Task: estimate the r2SCAN+rVV10 result for a single Al adatom on Pt(111) under 3% of biaxial compression (remark: not checked against measurements; probably depends on the cell's size).
Answer: minimum activation energy for surface diffusion by hopping 0.250 eV

Task: estimate the PBEsol result for one Ta adatom on the Ru(0001) surface biaxially compressed by 1.5% (remark: not checked against measurements).
Answer: minimum activation energy for surface diffusion by hopping 0.528 eV

Q: What does RPBE give for Au/Cu(110) (single adatom, 1.5% biaxial tensile strain) (remark: not checked against measurements)?
A: The minimum activation energy for surface diffusion by hopping is 0.326 eV, the adatom migration barrier for hopping in the second most favourable direction is 0.821 eV and the E<sub>exch</sub>, barrier for swapping with a top-layer atom is 0.360 eV.

Task: estimate the RPBE result for a single Re adatom on Rh(111) (remark: the same calculation in r2SCAN+rVV10 missed its lab check on barriers).
Answer: minimum activation energy for surface diffusion by hopping 0.445 eV